Computed values

| Crystal | Symmetry | Functional | Remark | Result |
|---|---|---|---|---|
| groatite (NaCaMn2H2P3O12) | - | r2SCAN+U | - | energy above the hull (EAH) 0.0 meV atom⁻¹; ρ_calc 3.23 g/cm³ |
| Sn2Mg2Sr | No. 129 | r²SCAN | - | interband part of Im ε(ω) at a photon energy of 3 eV 20; interband part of Im ε(ω) at a photon energy of 5 eV 4.9 |
| Hf2TiNi2Rh2As4 | Pm | r²SCAN | - | density of states at the Fermi level with spin-orbit coupling 0.59 per eV per atom |
| Pd2AgF6 | No. 12 | r²SCAN | - | B/G ratio 1.70; longitudinal acoustic velocity 2.48 km s⁻¹; transverse sound velocity 1.43 km s⁻¹; Debye sound velocity vD 1.59 km s⁻¹; Debye temperature (ΘD) 184 K; κph,min 0.45 W/(m·K) |
| BiAgSe2 | No. 141 | r2SCAN+rVV10 | - | electric field gradient (EFG) Vzz at silver nuclei 2.57 ×10²¹ V/m²; Ag quadrupolar asymmetry parameter ηQ 0.00; electric field gradient (EFG) Vzz at bismuth nuclei -6.13 ×10²¹ V/m²; Bi quadrupolar asymmetry parameter ηQ 0.00; Bi quadrupolar coupling magnitude 62.6 MHz; highest-frequency Bi NQR line 10.4 MHz |
| KC6O3NH2Cl2 | P-1 | r2SCAN+rVV10 | - | calculated band gap Eg 1.50 eV |
| Ga5Ni6Mn | No. 65 | r²SCAN | - | Mn 3d electron count per atom (filled states) 5.6; EF-referenced center of mass of the occupied Mn 3d partial DOS -3.09 eV; Ni 3d electron count per atom (filled states) 8.9; EF-referenced center of mass of the occupied Ni 3d partial DOS -2.18 eV; Ga 4s electron count per atom (filled states) 1.1; EF-referenced center of mass of the occupied Ga 4s partial DOS -7.77 eV |
| PaFrBr6 | No. 166 | r2SCAN+rVV10 | elastically unstable | elastic stiffness C11 23.3 GPa; elastic stiffness C12 8.7 GPa; elastic stiffness C13 4.8 GPa; elastic stiffness C33 24.5 GPa; elastic stiffness C44 -2.1 GPa; elastic stiffness C14 -0.3 GPa |